| formula | symmetry | case | theory | remark | surface energy [J/m²] |
|---|---|---|---|---|---|
| In2Ni9La | P4/mbm, tetragonal | (100)-oriented surface, film 12.3 angstroms in thickness | AM05 | doubtful: it includes the strain energy of another functional's geometry | 2.2 |
| FeHfGe | I4/mmm, tetragonal | (100)-oriented surface, film 7.5 angstroms in thickness | r2SCAN meta-GGA | doubtful: it includes the strain energy of another functional's geometry | 2.4 |